Simulation summary

Q: What does MACE-MPA-0+D3(BJ) (machine-learned potential) give for monoclinic Na2Li2ZrS2O2 (C2/m)?
A: The Hill-averaged shear modulus GH is 32.57 GPa, the Hill-averaged Young's modulus is 82.84 GPa, the max. Γ phonon freq. (computed cell) is 520.5 cm^-1, the isotropic Poisson ratio (VRH) is 0.272, the polycrystalline longitudinal elastic wave velocity vl is 5.734 km/s and the transverse sound velocity vt of the polycrystalline aggregate is 3.211 km/s.

Q: What does MACE-MPA-0+D3(BJ) (machine-learned potential) give for monoclinic InGaAl8As8Sb2 (Pm)?
A: The Hill-averaged shear modulus GH is 29.87 GPa, the Hill-averaged Young's modulus is 79.14 GPa, the max. Γ phonon freq. (computed cell) is 367.0 cm^-1, the InAl4As4Sb–GaAl4As4Sb mixing energy (R3m endmembers as reference) is 0.423 meV per atom, the isotropic Poisson ratio (VRH) is 0.325 and the Vickers hardness HV from an empirical formula is 4.511 GPa.

Task: estimate the SevenNet-0 (machine-learned potential) result for orthorhombic Hf5ZrSn2Ge (Amm2).
Answer: Hill-averaged shear modulus GH 22.09 GPa, Hill-averaged Young's modulus 62.09 GPa, max. Γ phonon freq. (computed cell) 225.5 cm^-1, Hf6Sn2Ge–Zr6Sn2Ge mixing energy (P-62m endmembers as reference) 6.955 meV per atom, isotropic Poisson ratio (VRH) 0.406 and polycrystalline longitudinal elastic wave velocity vl 3.549 km/s

Task: estimate the MACE-MPA-0 (machine-learned potential) result for orthorhombic Mg2CdHgZn4Te8 (Amm2).
Answer: Hill-averaged shear modulus GH 15.51 GPa, Hill-averaged Young's modulus 41.09 GPa, max. Γ phonon freq. (computed cell) 248.1 cm^-1, MgCdZn2Te4–MgHgZn2Te4 mixing energy (I-42m endmembers as reference) -0.025 meV per atom, isotropic Poisson ratio (VRH) 0.325 and polycrystalline longitudinal elastic wave velocity vl 3.384 km/s